DFT results

formula & space group & system & theory & remark & result \\
\hline
InAsO$_{4}$ & P3$_{1}$21 & +2.4% biaxial strain in the (0001) plane, other dimensions held & PBEsol & doubtful & hole mass (harmonic mean over directions) 5.806 m_e \\
GdNi & Cmcm & -2.4% uniaxial strain along [001] & PBE & - & longest distance from Gd to its first shell of neighbours 3.040 Å; mean transverse strain 1.119 % \\